Computed values

According to r²SCAN, AlSrSbO4 in P21/c has a theoretical least direct gap of 2.33 eV.